First-principles data

tetragonal Sr$_{2}$CoAuN (space group P4/mmm) by HSE (remark: without LO-TO splitting) => top zone-centre optical mode 764 cm-1